formula, space group, functional, calculated smallest direct gap [eV], median energy of the optical transitions [eV]
Mg2Cd2SeTe3, No. 38, HSE, 2.042, 5.610